Calculated properties

Calculations on NdS2 [P21/c] with r²SCAN yield a c-axis hole mass m_h,c of 0.24 m0, a hole effective mass along the b axis of 0.43 m0 and an a-axis hole effective mass of 7.7 m0.

With r²SCAN, we obtain for Cu2TiS3 [Cmc21] an a-axis hole effective mass of 0.50 m0, a hole effective mass along the b axis of 1.1 m0 and a c-axis hole mass m_h,c of 1.1 m0.

Calculations on CsMnICl6 [C2] with r2SCAN+U+rVV10 yield an a-axis hole effective mass of 1.1 m0, a hole effective mass along the b axis of 14 m0 and an effective mass of holes along c* of 39 m0.

Calculations on C8H6CuN3 [P21/c] with r2SCAN+rVV10 yield a hole mass 2° off the a-axis of 2.3 m0 and a hole mass 2° off the ab-plane normal of 40 m0.

With r2SCAN+rVV10, we obtain for Hg2Cr2O8·H2O [C2/c] a hole effective mass along the b axis of 3.4 m0, a m*_h (8° off [10−1]) of 4.5 m0 and a m*_h (2° off [101]) of 9.2 m0.

Calculations on Sr2PtAmO6 [P21/c] with r²SCAN yield an a-axis hole effective mass of 1.7 m0, a hole effective mass along the b axis of 2.5 m0 and an effective mass of holes along c* of 14 m0.

Calculations on TlCu(SeO4)(OH) [P21/m] with r²SCAN yield a hole effective mass along the b axis of 22 m0 and a m*_h (11° off [10−1]) of 26 m0.

Calculations on SiSe [Cmc21] with r2SCAN+rVV10 yield a c-axis hole mass m_h,c of 0.54 m0, a hole effective mass along the b axis of 0.99 m0 and an a-axis hole effective mass of 3.8 m0.

Calculations on SnTc(PO4)2 [C2/m] with r²SCAN yield a m_h* normal to the bc plane of 3.0 m0, a hole effective mass along the b axis of 5.2 m0 and a c-axis hole mass m_h,c of 23 m0.

With r2SCAN+rVV10, we obtain for YAuS2 [R-3m] an in-plane (ab) hole effective mass of 0.75 m0 and a c-axis hole mass m_h,c of 0.39 m0.

Calculations on Ba2OF2 [P42/mcm] with r²SCAN yield an in-plane (ab) hole effective mass of 11 m0 and a c-axis hole mass m_h,c of 5.5 m0.

With r2SCAN+rVV10, we obtain for C4H12AlN [P21/c] an effective mass of holes along c* of 1.3 m0 and an a-axis hole effective mass of 2.2 m0.

Calculations on K3Sn(HF2)F6 [C2/c] with r²SCAN yield a c-axis hole mass m_h,c of 5.5 m0.

Calculations on LaEuCuO4 [I4mm] with r²SCAN yield an in-plane (ab) hole effective mass of 0.88 m0.

With r2SCAN+rVV10, we obtain for MgHgUI6 [P312] an in-plane (ab) hole effective mass of 1.1 m0 and a c-axis hole mass m_h,c of 0.45 m0.

With r2SCAN+rVV10, we obtain for Zn3PCl3 [Pm] a hole effective mass along the b axis of 0.17 m0, a hole effective mass at 11° from the c axis of 2.7 m0 and an effective mass of holes at 11° to the bc-plane normal of 3.1 m0.